{"formula": "tetragonal PrAuSb₂", "sg": "P4/nmm, No. 129", "xc": "r²SCAN+rVV10", "average net Bader charge per Pr atom [e]": 1.53, "average net Bader charge per Au atom [e]": -0.57, "average net Bader charge per Sb atom [e]": -0.48}
{"formula": "rhombohedral Ba₂Pd₆BiAs", "sg": "R3̄m, No. 166", "xc": "r2SCAN", "average net Bader charge per Ba atom [e]": 1.36, "average net Bader charge per Pd atom [e]": -0.44, "average net Bader charge per Bi atom [e]": 0.00, "average net Bader charge per As atom [e]": -0.07}